crystal & symmetry & theory & V/N [Å3/atom] \\
\hline
Ca6SnS8 & Fm-3m & DFT (LDA) & 22.8 \\